First-principles data

trigonal La<sub>3</sub>PdAl<sub>3</sub>Si<sub>2</sub> (space group P31m), neutral Al-on-Si antisite defect (AlSi), 27-atom cell, from the pure elements; PBEsol; formation energy: 0.83 eV
Cd4ZnSeTe4 (space group I-4m2), neutral Cd-on-Te antisite (next to 2 Cd and 2 Zn), 30-atom cell, from the pure elements; HSE06; formation energy: 3.54 eV